Computed values

DFT (r2SCAN) run on PtRb3H5 [#127] finished: vibrational free energy at 50 K = 103 meV per atom, vibrational free energy at 100 K = 98 meV per atom, vibrational free energy at 200 K = 79 meV per atom, vibrational free energy at 298 K = 53 meV per atom, vibrational free energy at 600 K = -57 meV per atom, vibrational free energy at 1000 K = -252 meV per atom
r2SCAN+U run on cubic Mn7CaO12 finished: vibrational free energy at 50 K = 64 meV per atom, vibrational free energy at 100 K = 62 meV per atom, vibrational free energy at 200 K = 54 meV per atom, vibrational free energy at 298 K = 39 meV per atom, vibrational free energy at 600 K = -45 meV per atom, vibrational free energy at 1000 K = -213 meV per atom
DFT (r2SCAN) run on Na2Fe2OSe2 [I4/mmm] finished: vibrational free energy at 50 K = 33 meV per atom, vibrational free energy at 100 K = 29 meV per atom, vibrational free energy at 200 K = 11 meV per atom, vibrational free energy at 298 K = -18 meV per atom, vibrational free energy at 600 K = -148 meV per atom, vibrational free energy at 1000 K = -381 meV per atom
DFT (r2SCAN) run on Mg2GaTaN4 [Pmn21] finished: vibrational free energy at 50 K = 76 meV per atom, vibrational free energy at 100 K = 75 meV per atom, vibrational free energy at 200 K = 68 meV per atom, vibrational free energy at 298 K = 55 meV per atom, vibrational free energy at 600 K = -21 meV per atom, vibrational free energy at 1000 K = -175 meV per atom
DFT (r2SCAN) run on AgY3Ca3S8 [#166] finished: vibrational free energy at 50 K = 32 meV per atom, vibrational free energy at 100 K = 28 meV per atom, vibrational free energy at 200 K = 9 meV per atom, vibrational free energy at 298 K = -21 meV per atom, vibrational free energy at 600 K = -156 meV per atom, vibrational free energy at 1000 K = -394 meV per atom
r2SCAN+rVV10 run on manganese(II) thiocyanate [#12] finished: vibrational free energy at 50 K = 87 meV per atom, vibrational free energy at 100 K = 84 meV per atom, vibrational free energy at 200 K = 71 meV per atom, vibrational free energy at 298 K = 50 meV per atom, vibrational free energy at 600 K = -49 meV per atom, vibrational free energy at 1000 K = -233 meV per atom
r2SCAN+U run on VBa2O3F [#59] finished: vibrational free energy at 50 K = 48 meV per atom, vibrational free energy at 100 K = 45 meV per atom, vibrational free energy at 200 K = 31 meV per atom, vibrational free energy at 298 K = 8 meV per atom, vibrational free energy at 600 K = -102 meV per atom, vibrational free energy at 1000 K = -306 meV per atom
DFT (r2SCAN) run on ZnCs2H4 [#62] finished: vibrational free energy at 50 K = 96 meV per atom, vibrational free energy at 100 K = 91 meV per atom, vibrational free energy at 200 K = 73 meV per atom, vibrational free energy at 298 K = 49 meV per atom, vibrational free energy at 600 K = -57 meV per atom, vibrational free energy at 1000 K = -247 meV per atom
DFT (r2SCAN) run on Hf2S [P63/mmc] finished: vibrational free energy at 50 K = 33 meV per atom, vibrational free energy at 100 K = 29 meV per atom, vibrational free energy at 200 K = 11 meV per atom, vibrational free energy at 298 K = -18 meV per atom, vibrational free energy at 600 K = -149 meV per atom, vibrational free energy at 1000 K = -381 meV per atom
DFT (r2SCAN) run on CuGeF6 [#2] finished: vibrational free energy at 50 K = 58 meV per atom, vibrational free energy at 100 K = 57 meV per atom, vibrational free energy at 200 K = 46 meV per atom, vibrational free energy at 298 K = 27 meV per atom, vibrational free energy at 600 K = -68 meV per atom, vibrational free energy at 1000 K = -251 meV per atom
DFT (r2SCAN) run on Ag2S [Cmcm] finished: vibrational free energy at 50 K = 20 meV per atom, vibrational free energy at 100 K = 10 meV per atom, vibrational free energy at 200 K = -23 meV per atom, vibrational free energy at 298 K = -68 meV per atom, vibrational free energy at 600 K = -248 meV per atom, vibrational free energy at 1000 K = -546 meV per atom
DFT (r2SCAN) run on sternbergite (AgFe2S3) [Cmce] finished: vibrational free energy at 50 K = 37 meV per atom, vibrational free energy at 100 K = 33 meV per atom, vibrational free energy at 200 K = 14 meV per atom, vibrational free energy at 298 K = -15 meV per atom, vibrational free energy at 600 K = -144 meV per atom, vibrational free energy at 1000 K = -375 meV per atom